First-principles data

MoAsF6 [R-3] | PBEsol | theoretical bandgap energy 1.3 eV